DFT results

With r2SCAN meta-GGA, we obtain for an O atom (bonded to 3 In and 1 Ga; 3.26 Å from the defect) at an O vacancy holding one H (charge +1; as H on metal; the missing O was bonded to 2 In, 1 Ga and 1 Zn; nearest metals In at 2.0 Å, In at 2.2 Å, Ga at 2.3 Å, Zn at 2.9 Å and Ga at 3.3 Å) in amorphous phase of In-Ga-Zn-O with 3:1:2 cation stoichiometry (remark: not checked against measurements; a learned potential made the glass; without the cell's charged background, about 0.2 eV higher per unit of positive charge; with the core hole its sign may differ) an initial-state O 1s core-level binding energy shift relative to the O average in the defect-free film of 0.34 eV and an O 1s binding energy shift in the initial-state approximation, relative to the same atom without the defect of -0.05 eV.

With r2SCAN meta-GGA, we obtain for an O atom (neighbours Ga at 1.85 Å (which has 3 O), In at 2.05 Å (5 O), In at 2.14 Å (5 O); 5.68 Å from the defect) at an O vacancy holding one H (charge 0; as H on metal; the missing O was bonded to 1 Ga and 3 Zn; nearest metals Ga at 1.6 Å, Zn at 1.8 Å, Zn at 2.2 Å, Zn at 3.7 Å and Zn at 3.8 Å) in low-density a-InGaZnO4 model with ρ = 4.75 g·cm⁻³ (remark: a learned potential made the glass; this form is never the stable one in HSE06) a s-channel spin population in the atom's projector augmented-wave sphere of 0.007 electrons and a p-projected spin density integrated over the atomic PAW sphere of 0.043 electrons.

With ωB97M-V//ωB97X-D3(BJ), we obtain for the gas-phase dissociation InCl(NEt2)⁺ → In(NEt2)⁺ + Cl (remark: not checked against measurements; the ion is at best metastable) a dissociation energy D_0 of 2.31 eV.

With HSE06 (partly with r²SCAN force constants) + T-matrix and Boltzmann transport, we obtain for the point defect C_{Mg} in magnesium oxide (MgO) (Fm-3m) (Q = -2 e, N_unpaired = 2, C shifted off the lattice site (quasi-interstitial with adjacent vacancy), free-carrier scattering omitted, N_defect = 1 x 10^20 cm^-3) (remark: the same calculation in r2SCAN missed its lab check on dopants that give free carriers; the defect's scattering is probably a little low; leaves out scattering by the defect's spin or reorientation) a phonon thermal conductivity at 200 K of 43.5 W/(m·K), a phonon thermal conductivity at 400 K of 26.5 W/(m·K) and a phonon thermal conductivity at 600 K of 18.7 W/(m·K).

Calculations on the reaction O-H* + MoCp2H2 → O-MoH2(C5H5)* + CpH (MoCp2H2 = bis(cyclopentadienyl)dihydridomolybdenum) on hydroxylated ZrO2(-111) in the monoclinic phase, with 4.5 bridging OH/nm² (slab cell with a surface area of 1.33 nm²) with r²SCAN+rVV10 (remark: not checked against measurements) yield a ΔE_rxn (separated reactants → adsorbed products) of 0.06 eV, a ΔE, separated reactants → separated products of 0.14 eV and a byproduct desorption energy, E_des of 0.07 eV.

Calculations on polar orthorhombic (Pca21) HfO2 with Si on 6.25% of the cation sites ((001) film at -3% biaxial strain, one quasi-random Hf30Si2O64 cell, uniform polarization reversal through the tetragonal structure) with r²SCAN+rVV10 (remark: the tetragonal structure is distorted) yield an average relative displacement of anions and cations on polarization reversal of 0.563 angstrom and an effective charge of an anion over its travel of -2.01 e.

Calculations on gaseous Si(GeH3)(OMe)3⁻ (doublet, anion of: (germyl)trimethoxysilane) with ωB97X-D3(BJ) (remark: the ion is at best metastable) yield a ZPE of 4.054 eV.

With RPBE//rev-vdW-DF2, we obtain for the reaction Ir(C2H4)2Cp(g) + 5/4 (CH3)3CNH2(g) → Ir(s) + 51/8 C2H4(g) + 5/4 HCN(g) (remark: this method missed its lab check, putting depositions too far uphill) a ΔE_el for the reaction of 3.62 eV, a ΔG_rxn (200 °C, each gas at 1 bar) of -1.10 eV, a ΔG_rxn (300 °C, each gas at 1 bar) of -1.97 eV and a ΔG_rxn (400 °C, each gas at 1 bar) of -2.84 eV.